Computed values

CuPtZr<sub>4</sub> (P4/mmm), (110) slab, 9.3 Å film / MS-B86bl / DOS within ~0.2 eV of E<sub>F</sub> 0.979 states/eV per atom